Simulation summary

r²SCAN ΔSCF on r²SCAN+rVV10 geometries predicts that a surface Ni atom (bonded to H and 4 Si, and to Si of the adsorbate; 0.1 Å above the adsorbate-free surface's top heavy atom) beside reacted SiH4 (split into SiH3 (on Ni and Si) and H (on Si)) on pristine (010) facet of Pnma NiSi (smallest lattice constant b) (adsorbate coverage of 0.89 per nm²) (remark: its lab check passed, but had no case like this; the thin slab distorts; the surface is metastable, as it has a lower form; other products may be lower) has a Ni 2p3/2 core-level shift with respect to the substrate line of -0.51 eV, an initial-state contribution to the substrate-referenced nickel 2p3/2 binding-energy shift of -0.50 eV and a Ni 2p3/2 core-level shift from the substrate line (final-state part only) of -0.01 eV.